optB88-vdW//rev-vdW-DF2 run on I atom transfer from adsorbed AlCl2I to the Al-terminated Ni2Al3(10-11) surface, leaving AlCl2* (remark: this method puts whole depositions too far uphill) finished: reaction energy (each species adsorbed separately) = -0.01 eV
rev-vdW-DF2//r2SCAN+rVV10 run on amorphous Si2N2O with 1.7 NH2, 3.4 OH and 3.4 NH per nm², reaction NH2* + MeOH → OMe* + NH3 (surface group's replacement), slab area 1.18 nm² per cell (remark: not checked against measurements; its edge-sharing tetrahedra may be unusually reactive; one patch of a glass that a learned potential made) finished: reaction energy (from the separated reactants to the separated products) = -0.35 eV, reaction energy (from the separated reactants to the adsorbed products, before desorption) = -0.66 eV, desorption energy of the gaseous product = 0.31 eV